Simulation summary

At the r²SCAN+rVV10 level, ZrCl4 adsorbed on bare hexagonal La2O3(0001) (coverage 0.83 per nm², intact) (remark: not checked against measurements) shows an adsorption energy E_ads (negative = exothermic) of -2.88 eV.